Relaxed structures from a DFT study of N on O's site next to interstitial H in MgO (Fm-3m)

They can include metastable forms, forms that only their symmetry keeps from distorting, and reference structures, such as a clean host or a free molecule. Many lattices were held, and may come from another functional. Learned potentials proposed many of the starting structures, and made any amorphous part.

A supercell with the defect (1 H, 80 Mg, 1 N and 79 O atoms, charge +1, net moment 1 μB), relaxed in HSE06:
161
Lattice="4.2038 8.4076 -8.4076 8.4076 8.4076 4.2038 8.4076 -8.4076 4.2038" pbc="T T T"
O 8.41 4.203 -6.303
Mg 4.202 6.281 -6.286
O 6.3 6.309 -6.311
Mg 6.301 8.409 -6.307
O 8.405 2.098 -4.202
Mg 10.45 2.09 -4.194
Mg 4.209 4.203 -4.206
O 6.309 4.205 -4.206
Mg 8.404 4.208 -4.207
O 10.526 4.194 -4.206
O 4.205 6.305 -4.203
Mg 6.309 6.306 -4.204
O 8.408 6.306 -4.207
Mg 10.503 6.317 -4.207
O 6.299 8.413 -4.207
Mg 8.405 8.407 -4.205
O 10.506 8.408 -4.205
O 8.398 10.508 -4.21
Mg 10.508 10.505 -4.202
O 12.61 10.505 -4.201
O 10.502 12.601 -4.205
Mg 12.61 12.591 -4.2
O 12.605 14.663 -4.204
Mg 12.548 16.623 -4.216
H 13.233 1.521 -3.619
O 8.407 -0.002 -2.103
Mg 10.497 -0.011 -2.093
O 12.602 0.008 -2.11
O 2.117 2.114 -2.115
Mg 4.236 2.105 -2.13
O 6.313 2.101 -2.106
Mg 8.398 2.099 -2.095
O 10.505 2.099 -2.085
O 14.673 2.102 -2.134
O 4.212 4.206 -2.104
Mg 6.313 4.208 -2.106
O 8.413 4.204 -2.104
Mg 10.5 4.208 -2.105
O 12.606 4.168 -2.128
Mg 14.712 4.201 -2.108
O 6.311 6.309 -2.102
Mg 8.408 6.308 -2.105
O 10.514 6.303 -2.104
Mg 12.61 6.321 -2.1
O 14.706 6.299 -2.105
Mg 6.308 8.408 -2.099
O 8.408 8.407 -2.105
Mg 10.509 8.409 -2.105
O 12.609 8.407 -2.1
Mg 14.712 8.408 -2.101
O 16.817 8.407 -2.098
Mg 8.409 10.51 -2.105
O 10.509 10.508 -2.104
Mg 12.614 10.506 -2.103
O 14.716 10.507 -2.101
Mg 10.508 12.606 -2.103
O 12.612 12.605 -2.098
Mg 14.715 12.607 -2.101
Mg 12.548 2.115 -1.908
Mg 2.271 2.17 -0.068
Mg 6.305 -2.102 0
O 8.408 -2.1 -0.004
Mg 10.508 -2.102 -0.001
O 2.063 0.032 0
Mg 4.218 -0.007 0
O 6.307 -0.002 -0.001
Mg 8.405 -0.002 0
O 10.511 0.001 0.003
Mg 12.609 -0.02 0.025
O 4.243 2.109 -0.007
Mg 6.318 2.102 0
O 8.406 2.101 0.003
Mg 10.48 2.1 0.035
Mg 14.72 2.1 0.019
Mg 4.236 4.231 -0.003
O 6.315 4.209 -0.001
Mg 8.409 4.202 -0.001
O 10.514 4.203 0.002
Mg 12.607 4.22 0.034
O 14.701 4.195 -0.006
Mg 16.807 4.197 -0.002
Mg 6.312 6.311 0
O 8.412 6.312 0.006
Mg 10.509 6.307 0.001
O 12.607 6.3 -0.003
Mg 14.71 6.302 -0.001
O 16.807 6.296 -0.003
Mg 18.886 6.269 0.001
Mg 8.409 8.406 -0.014
O 10.504 8.41 0.006
Mg 12.612 8.407 0
O 14.71 8.403 0.001
Mg 16.802 8.395 0.001
O 18.911 8.388 0.003
Mg 10.524 10.512 -0.016
O 12.617 10.508 -0.004
Mg 14.718 10.508 -0.006
O 10.511 12.613 -0.004
O 12.603 2.102 0.051
Mg 6.304 -4.2 2.1
O 8.413 -4.197 2.096
Mg 10.522 -4.184 2.082
Mg 4.203 -2.101 2.102
O 6.306 -2.101 2.102
Mg 8.408 -2.085 2.088
O 10.512 -2.098 2.1
Mg 12.618 -2.1 2.103
O 4.195 0.007 2.095
Mg 6.307 0.001 2.102
O 8.408 0.001 2.102
Mg 10.509 0 2.108
O 12.614 -0.003 2.11
Mg 4.217 2.101 2.109
O 6.306 2.1 2.103
Mg 8.403 2.098 2.109
O 10.506 2.1 2.113
Mg 12.61 2.1 2.122
O 14.714 2.101 2.106
O 4.2 4.197 2.097
Mg 6.307 4.197 2.102
O 8.409 4.196 2.1
Mg 10.509 4.2 2.111
O 12.609 4.208 2.112
Mg 14.712 4.204 2.106
O 16.812 4.203 2.098
O 6.311 6.304 2.105
Mg 8.407 6.273 2.087
O 10.502 6.311 2.11
Mg 12.61 6.309 2.108
O 14.709 6.304 2.101
Mg 16.81 6.303 2.101
O 18.918 6.301 2.1
O 8.404 8.434 2.139
Mg 10.51 8.414 2.105
O 12.608 8.41 2.107
Mg 14.715 8.404 2.102
N 8.42 -6.307 4.204
O 10.525 -4.19 4.191
Mg 8.42 -4.108 4.174
O 8.41 -2.086 4.202
Mg 10.523 -2.085 4.202
O 12.62 -2.097 4.207
Mg 8.407 0.006 4.204
O 10.512 0.001 4.207
Mg 12.615 0.001 4.207
O 14.723 0.004 4.211
Mg 10.51 2.099 4.209
O 12.617 2.101 4.211
Mg 14.709 2.104 4.198
O 16.82 2.104 4.19
O 10.512 4.199 4.208
Mg 12.613 4.203 4.209
O 14.715 4.204 4.206
Mg 16.816 4.218 4.189
Mg 10.519 6.287 4.207
O 12.605 6.312 4.207
Mg 16.828 2.132 6.211
Mg 12.609 -2.104 6.306
Mg 14.704 0.002 6.304
Mg 12.607 2.103 6.303
O 14.731 2.104 6.317
